{"formula": "CaTiTeO6", "sg": "P312", "case": "Te vacancy, in the growth that favours it most", "xc": "r2SCAN with HSE06 band edges", "formation energy E_f of the defect with charge -4 for a Fermi level at the top of the valence band [eV]": 20.71, "formation energy E_f of the defect with charge -5 for a Fermi level at the top of the valence band [eV]": 25.60, "formation energy E_f of the defect with charge -6 for a Fermi level at the top of the valence band [eV]": 30.20}